| crystal | symmetry | functional | smallest platinum–platinum separation d_min [Å] | closest Ta–Pt contact distance [Å] | closest Pt–Sn contact distance [Å] |
|---|---|---|---|---|---|
| Sn2Pt9Ta | P4/mmm, tetragonal | r2SCAN meta-GGA | 2.76 | 2.76 | 2.82 |